Calculated properties

[rev-vdW-DF2//r2SCAN+rVV10] OH-terminated amorphous SiO₂ (4.1 OH nm⁻²), etch step (*O)SiF3 + HCl(g) + NH3(g) → *OH + NH3(g) + SiClF3(g) (HCl breaking the last Si-O back bond, with NH3 as the proton's relay; once the site has reacted with 2 HF), four-coordinate Si site, Si-F = 1.56/1.57/1.57 Å and Si-O = 1.60 Å in the initial state, 1.60 Å bond dissociates, 1.45 nm² periodic cell (remark: r2SCAN+rVV10 missed its lab check on barriers; a barrierless path may exist; a higher saddle may lie on the way; one patch of a glass that a learned potential made; one site of one small amorphous model; the product is barely a minimum; the saddle covers only a later part of the step; the saddle covers only part of the step; the surface is metastable, as it has a lower form): activation energy of the reverse reaction starting from the adsorbed products = 0.00 eV